Computed values

1. MgBr<sub>2</sub>(0001) on GaAs(111)B: r2SCAN+rVV10 work of separation 0.199 J/m², shortest distance across 2.78 Å, interface dipole -0.827 eV
2. Mg<sub>3</sub>NF<sub>3</sub>(100) on LaOF(001): r2SCAN+rVV10 work of separation 1.48 J/m², shortest distance across 1.89 Å, interface dipole -1.83 eV